First-principles data

- Ti6PdSn2 in P-62m: HSEsol density of electronic states g(E) within roughly 0.2 eV on either side of the Fermi level 0.615 states/eV per atom
- tetragonal CaSc$_2$Rh$_3$ in P4/mmm, lattice fixed to that of CaSc$_2$Pt$_3$: DFT (PBEsol) density of electronic states g(E) within roughly 0.2 eV on either side of the Fermi level 0.398 states/eV per atom
- HfTaNb2C4 in Cmmm: WC density of electronic states g(E) within roughly 0.2 eV on either side of the Fermi level 0.339 states/eV per atom
- tetragonal Zr$_4$FePd in P4/mmm: DFT (PBEsol) density of electronic states g(E) within roughly 0.2 eV on either side of the Fermi level 1.006 states/eV per atom, spin polarization ratio near the Fermi energy 0.09 %, Hill-averaged shear modulus G$_H$ 40.47 GPa, Hill Young's modulus E$_H$ 110.0 GPa, elastic stiffness c11 195.4 GPa, elastic stiffness c12 77.74 GPa
- tetragonal Li$_2$Cu in P4/mmm, lattice fixed to that of Ag$_2$Cu: DFT (r2SCAN) density of electronic states g(E) within roughly 0.2 eV on either side of the Fermi level 0.359 states/eV per atom, direction-averaged Drude plasma frequency 6.654 eV, intraband plasma frequency ω$_p$ (E ∥ ab) 7.114 eV, ω$_p$ ∥ c 5.622 eV, directionally averaged resistivity–mean free path product 10.14 10⁻¹⁶ Ω m², ρλ perpendicular to the c-axis 8.960 10⁻¹⁶ Ω m²
- tetragonal PtPd$_2$In in P4/mmm: rev-vdW-DF2 density of electronic states g(E) within roughly 0.2 eV on either side of the Fermi level 0.828 states/eV per atom, mean Fermi velocity ⟨v$_F$⟩ 3.583 10⁵ m/s, Hill-averaged shear modulus G$_H$ 53.68 GPa, Hill Young's modulus E$_H$ 145.9 GPa, elastic stiffness c11 216.7 GPa, elastic stiffness c12 147.9 GPa
- orthorhombic TiMoAgAl in Pmmm: DFT (PBEsol) density of electronic states g(E) within roughly 0.2 eV on either side of the Fermi level 0.537 states/eV per atom, mean Fermi velocity ⟨v$_F$⟩ 3.222 10⁵ m/s, Hill-averaged shear modulus G$_H$ 65.89 GPa, Hill Young's modulus E$_H$ 174.2 GPa, direction-averaged Drude plasma frequency 3.618 eV, directionally averaged resistivity–mean free path product 17.61 10⁻¹⁶ Ω m²
- trigonal BaScZn$_2$Ge$_2$ in P-3m1: vdW-DF3-opt2 density of electronic states g(E) within roughly 0.2 eV on either side of the Fermi level 0.610 states/eV per atom
- orthorhombic TiRuAuPt in Pmmm: hybrid DFT (HSE06) density of electronic states g(E) within roughly 0.2 eV on either side of the Fermi level 0.521 states/eV per atom, mean Fermi velocity ⟨v$_F$⟩ 4.095 10⁵ m/s
- orthorhombic ScZnGaIn in Pmmm: SCAN density of electronic states g(E) within roughly 0.2 eV on either side of the Fermi level 0.295 states/eV per atom, mean Fermi velocity ⟨v$_F$⟩ 8.381 10⁵ m/s
- orthorhombic ZrTi$_3$N$_2$ in Amm2: HISS density of electronic states g(E) within roughly 0.2 eV on either side of the Fermi level 0.339 states/eV per atom
- orthorhombic TiIrPtNi in Pmmm: LAK density of electronic states g(E) within roughly 0.2 eV on either side of the Fermi level 0.743 states/eV per atom, mean Fermi velocity ⟨v$_F$⟩ 2.862 10⁵ m/s
- rhombohedral Ba$_2$AuCu in R3m, -2.4% axial strain in the [1-100] direction: TM density of electronic states g(E) within roughly 0.2 eV on either side of the Fermi level 0.713 states/eV per atom, mean Fermi velocity ⟨v$_F$⟩ 3.328 10⁵ m/s
- rock-salt NbC in Fm-3m: vdW-DF3-opt1 density of electronic states g(E) within roughly 0.2 eV on either side of the Fermi level 0.368 states/eV per atom, mean Fermi velocity ⟨v$_F$⟩ 8.018 10⁵ m/s
- Mn3Rh in Pm-3m: rSCAN density of electronic states g(E) within roughly 0.2 eV on either side of the Fermi level 1.395 states/eV per atom, mean Fermi velocity ⟨v$_F$⟩ 3.314 10⁵ m/s
- orthorhombic V$_6$MoW$_3$ in Amm2, lattice fixed to that of Nb$_6$MoW$_3$: HISS density of electronic states g(E) within roughly 0.2 eV on either side of the Fermi level 0.896 states/eV per atom
- A15 Mo$_3$Ir: mBEEF density of electronic states g(E) within roughly 0.2 eV on either side of the Fermi level 1.022 states/eV per atom
- trigonal La$_2$AgIn$_3$ in P3m1, P = 1.5 GPa: hybrid DFT (HSE06) density of electronic states g(E) within roughly 0.2 eV on either side of the Fermi level 0.133 states/eV per atom
- tetragonal VRu$_2$Zn in P4/mmm, P = 12 GPa: DFT (r2SCAN) density of electronic states g(E) within roughly 0.2 eV on either side of the Fermi level 0.602 states/eV per atom, mean Fermi velocity ⟨v$_F$⟩ 3.874 10⁵ m/s
- tetragonal Ca$_4$Zn in I4/m, lattice fixed to that of Sr$_4$Zn: DFT (r2SCAN) density of electronic states g(E) within roughly 0.2 eV on either side of the Fermi level 0.916 states/eV per atom
- tetragonal ZrHf$_2$Ru$_3$ in P4/mmm, lattice fixed to that of ZrTi$_2$Ru$_3$: DFT (r2SCAN) density of electronic states g(E) within roughly 0.2 eV on either side of the Fermi level 0.218 states/eV per atom, direction-averaged Drude plasma frequency 5.241 eV, intraband plasma frequency ω$_p$ (E ∥ ab) 5.350 eV, ω$_p$ ∥ c 5.014 eV, directionally averaged resistivity–mean free path product 15.83 10⁻¹⁶ Ω m², ρλ perpendicular to the c-axis 15.38 10⁻¹⁶ Ω m²
- tetragonal WMoSi$_2$ in P4mm: DFT (LDA) density of electronic states g(E) within roughly 0.2 eV on either side of the Fermi level 0.330 states/eV per atom, mean Fermi velocity ⟨v$_F$⟩ 4.231 10⁵ m/s
- tetragonal ZrVSb in I4/mmm: AM05 density of electronic states g(E) within roughly 0.2 eV on either side of the Fermi level 0.646 states/eV per atom
- Ti2PdNi3Al2 in P-4m2: HSEsol+SOC density of electronic states g(E) within roughly 0.2 eV on either side of the Fermi level 0.573 states/eV per atom
- Ru3LiSi2 in P4/mmm: SCAN density of electronic states g(E) within roughly 0.2 eV on either side of the Fermi level 0.659 states/eV per atom
- monoclinic NbNi$_3$Al$_4$ in Pm: DFT (r2SCAN) density of electronic states g(E) within roughly 0.2 eV on either side of the Fermi level 0.677 states/eV per atom
- orthorhombic MgCu$_3$B in Amm2: rev-vdW-DF2 density of electronic states g(E) within roughly 0.2 eV on either side of the Fermi level 0.362 states/eV per atom
- tetragonal CdCuZn$_2$ in P4/mmm, lattice fixed to that of AgCuZn$_2$: DFT (LDA) density of electronic states g(E) within roughly 0.2 eV on either side of the Fermi level 0.172 states/eV per atom
- orthorhombic Al$_2$Se$_2$Te in Immm: DFT (LDA) (remark: doubtful) density of electronic states g(E) within roughly 0.2 eV on either side of the Fermi level 0.246 states/eV per atom
- Nb3W2Al in P4/mmm, on the lattice of V3W2Al: hybrid DFT (HSE06) density of electronic states g(E) within roughly 0.2 eV on either side of the Fermi level 0.389 states/eV per atom
- cubic HfGe in Fm-3m: MS2 density of electronic states g(E) within roughly 0.2 eV on either side of the Fermi level 0.265 states/eV per atom, mean Fermi velocity ⟨v$_F$⟩ 4.953 10⁵ m/s
- tetragonal RuCoNiAl$_3$ in P4mm, (110) in-plane biaxial strain of +1%: DFT (r2SCAN) density of electronic states g(E) within roughly 0.2 eV on either side of the Fermi level 0.349 states/eV per atom, strain energy E$_s$ 3.129 meV per atom, average in-plane stress (tensile positive) 4.034 GPa